First-principles data

Crystal; Symmetry; Theory; Calculated Eg [eV]
Al2Ga2Se4TeS; P1; DFT-LDA; 1.65
Ag₂Ba₄Pt; C2/m; HSE; 0.00